First-principles data

DFT-r2SCAN gives Zn2NF (Pmc21) a cell volume per atom of 13.6 Å³/atom.
DFT-r2SCAN gives hexagonal B4NbSc (P6/mmm) a cell volume per atom of 9.5 Å³/atom.
DFT-HSE06 predicts that rhombohedral MgO2Zn (R-3m) has a cell volume per atom of 9.5 Å³/atom.
DFT-HSE06 predicts that monoclinic AgF4Li (C2/c) has a cell volume per atom of 12.8 Å³/atom.
DFT-r2SCAN predicts that hexagonal K5Na (P63/mmc) has a cell volume per atom of 71.7 Å³/atom.
r2SCAN+rVV10 predicts that tetragonal BaSb8Zn (P4/nmm) has a cell volume per atom of 29.3 Å³/atom.
DFT-r2SCAN gives AcInAlH (P3m1) a cell volume per atom of 22.1 Å³/atom.
DFT-HSE06 gives tetragonal HgLi2Se4Sn (I-42m) a cell volume per atom of 26.2 Å³/atom.
DFT-r2SCAN predicts that tetragonal HMn2Pd (I-4m2) has a cell volume per atom of 12.0 Å³/atom.
DFT-r2SCAN predicts that Ta4NiBe (P4/mcc) has a cell volume per atom of 15.1 Å³/atom.
r2SCAN+rVV10 gives Hg2NbCl7 (Cc) a cell volume per atom of 26.6 Å³/atom.
r2SCAN+rVV10 predicts that tetragonal Ba4KOSb3 (I4/mcm) has a cell volume per atom of 35.9 Å³/atom.